compound, case, functional, remark, photon energy at which the O K-edge absorption cross section first reaches 0.25 Mb [eV], absorption-weighted mean photon energy ⟨E⟩ at the O K edge from 528 to 548 eV [eV], O K-edge XAS peak position (1st of 2 peaks) [eV], O K-edge XAS peak position (peak 2 of 2) [eV]
"a-InGaZnO4 (low density, 5.53 g/cc)", "O atom (neighbours Ga at 1.85 Å (which has 4 O), Zn at 1.87 Å (3 O), Ga at 2.13 Å (5 O), In at 2.28 Å (6 O)), non-defective cell, melt-quench realization 3, spectrum broadened by 1 eV, photon energies calibrated using the experimental ZnO peak", r²SCAN with a full core hole, such values missed their lab check; a learned potential made the glass, 532.75, 538.81, 534.5, 538.8